[r²SCAN] NdCrS3 [Pnma]: density = 5.06 g/cm^3, formation energy with respect to competing phases = -13 meV/atom
[r2SCAN+rVV10] (SF3)(BF4) [Pnma]: theoretical E_gap = 6.04 eV
[HSE06] Rb3CuO2F2 [Pmma]: theoretical direct gap E_g^dir = 3.44 eV, bandgap calculated with spin–orbit coupling (SOC) = 3.08 eV
[r2SCAN+rVV10] KNbTe2 [P2_1/m]: bulk elastic modulus = 46 GPa
[Boltzmann equation in PET-MAD, on a structure that the potential relaxed and DFT didn't] MgTiTeO6 [P4_2nm], temperature: 300: ratio of coherences' conductivity κ_C to total lattice thermal conductivity at 300 K (Boltzmann equation, machine-learned force field) = 3.64 %, four-phonon scattering fraction for heat-carrying phonons at 300 K (BTE, MLIP) = 2.5 %, κ-weighted median phonon MFP (MLIP, BTE, 300 K) = 59.0 nm, lattice thermal conductivity κ_a at 300 K (Boltzmann transport, ML potential) = 13.37 W/mK, bb component of the lattice thermal conductivity tensor at 300 K (BTE with MLIP force constants) = 13.37 W/mK, lattice thermal conductivity along [001] at 300 K obtained by solving the BTE with MLIP force constants = 13.57 W/mK
[r2SCAN, for the best-conducting or the mean polarisation] Sr3Hg2H4 [I4/mmm] (remark: above a zero of ε1 at 1.00 eV that is too damped to count): energy ħω_pl of the lowest plasma resonance (highest-conductivity or mean polarisation) = 2.42 eV
[r2SCAN+rVV10] KBaPrTeS2 [Cmcm]: shear modulus μ = 24 GPa, modulus of elasticity = 61 GPa
[r2SCAN+U] RbNi2CoO6 [C2/m], temperature: 300: phonon thermal conductivity κ_ph in the direction where it is highest, from the Boltzmann equation with r2SCAN+U at 300 K = 67.87 W/mK, average lattice thermal conductivity of the isotopically pure crystal at 300 K (BTE, r2SCAN+U) = 47.15 W/mK, 4-phonon to total scattering rate ratio τ_4ph⁻¹/τ_tot⁻¹ for heat-carrying modes (phonon BTE, r2SCAN+U, 300 K) = 7.2 %, Λ_50 (r2SCAN+U phonon BTE, 300 K) = 49.9 nm, BTE-calculated LTC along the a axis at 300 K using r2SCAN+U = 67.87 W/mK, lattice contribution to the thermal conductivity along b at 300 K (Peierls–Boltzmann equation, r2SCAN with a Hubbard U correction) = 59.37 W/mK
[Boltzmann equation in r2SCAN] Zn2GeS2 [Imm2], temperature: 300: average κ_L (r2SCAN, 300 K) = 16.9 W/mK, mean relative phonon linewidth at 300 K (BTE, r2SCAN) = 1.75 %, off-diagonal fraction κ_OD/κ_L at 300 K (BTE, r2SCAN) = 2.65 %
[r²SCAN] KCa3Nb4O12 [Im-3]: polarization contrast in reflectance at 633 nm = 0 points, a* − b* = 60
[r2SCAN with spin-orbit coupling, by independent particles and with the shift to HSE06's gap] Zn4Sn2SeS3Cl8 [P2/c], gap: HSE06, wavelength: 589, thickness: 500: polarization anisotropy of the absorption onset with spin-orbit coupling = 1.21 eV, absorption coefficient α at λ = 589 nm (SOC included) = 0 per μm, maximum theoretical photovoltaic efficiency of a 500 nm thick absorber layer including spin-orbit coupling = 6.8 %, ion-clamped dielectric constant (independent-particle approximation, SOC included) = 4.07
[r²SCAN] CuBS2 [Cc]: density = 3.42 g/cm^3, formation energy with respect to competing phases = 70 meV/atom, energy of cohesion = 4.37 eV per atom
[r²SCAN] Ca2ScPt7P3 [I-4m2]: volume per atom = 17.0 Å³/atom
[r2SCAN, for the best-conducting or the mean polarisation] Sc4O2S3 [P6_3/mmc] (remark: above a zero of ε1 at 0.54 eV that is too damped to count): energy ħω_pl of the lowest plasma resonance (highest-conductivity or mean polarisation) = 11.41 eV
[PBEsol] LiPd2As [Fm-3m]: volume per atom = 13.8 Å³/atom
[r²SCAN] BaNd3CuTe4 [R3m]: shear modulus μ = 23 GPa, modulus of elasticity = 60 GPa
[r2SCAN+rVV10] CsNaY3(O2)F9 [Amm2]: density = 4.10 g/cm^3, formation energy with respect to competing phases = 101 meV/atom, energy of cohesion = 5.52 eV per atom
[r²SCAN] Zr2B2N [R-3m]: density = 6.57 g/cm^3, formation energy with respect to competing phases = 51 meV/atom, energy of cohesion = 7.08 eV per atom, total density of states (TDOS) at E_F = 0.22 per eV per atom
[HSE06] orthorhombic SnSe [Pnma]: theoretical direct gap E_g^dir = 1.52 eV, bandgap calculated with spin–orbit coupling (SOC) = 1.16 eV; vs observed: smallest direct gap = 1.2 eV (orthorhombic, 300 K), band gap = 0.9 eV (orthorhombic)
[r²SCAN] TmTa4B10 [Cmmm] (remark: 4f levels left out): theoretical E_gap = 0.00 eV
[r²SCAN] Zr6AlO [R-3]: magnetization M = 0.00 μB/atom
[r²SCAN] Hf3TiSn4O12 [R-3]: density = 5.93 g/cm^3, formation energy with respect to competing phases = 99 meV/atom, energy of cohesion = 6.22 eV per atom
[r2SCAN+rVV10] Na2TlBi [Fm-3m]: bulk elastic modulus = 27 GPa
[HSE06] La2HfO5 [Pnma]: volume per atom = 16.3 Å³/atom
[r²SCAN] Sc2SbTe [R-3m]: current spin polarisation (positive for majority spin) = 0.00 %, lowest plasma frequency ω_p along any direction = 3.74 eV, maximum plasma frequency over all directions = 4.04 eV, resistivity × mean free path (ρλ) = 17.7 10⁻¹⁶ Ω m², resistivity–mean free path product along the most favorable axis = 17.0 10⁻¹⁶ Ω m², ρ_0λ along the worst transport axis = 19.3 10⁻¹⁶ Ω m²
[optB86b-vdW] TaSe3 [P2_1/m], ISPIN = 1: density = 8.12 g/cm^3, total density of states (TDOS) at E_F = 0.268 per eV per atom
[r²SCAN] Li5Al10Nb3V2N20 [P2_1/m]: volume per atom = 10.3 Å³/atom
[r²SCAN] CuNi3O7 [P-1], (001) slab (remark: may be polar): γ_surf = 0.39 J/m²
[r2SCAN's bands fitted to HSE06's (with spin-orbit coupling)] Li2HfTiRhIrGeSi [R3m], temperature: 900, bands: hse06, carriers: holes, doping: 19: HSE06+SOC band gap of the bands used = 2.07 eV
[r²SCAN] LiSiB [F-43m]: shear modulus μ = 143 GPa, modulus of elasticity = 308 GPa
[r2SCAN+rVV10] La4O4TeSe [Cmmm]: magnetization M = 0.00 μB/atom
[perturbation theory (r2SCAN)] SnGeTeSe [Pmn2_1], temperature: 900, bands: hse06, carriers: holes, doping: 19: AMSET input high-frequency relative permittivity = 16.0